Computed values

HSE predicts that Sr2La2O2Te3 [C2/m] (remark: without LO-TO splitting) has a top zone-centre optical mode of 537 cm⁻¹.

GGA-PBEsol gives NbSi2C3 [P3m1] (remark: without LO-TO splitting) a top zone-centre optical mode of 778 cm⁻¹.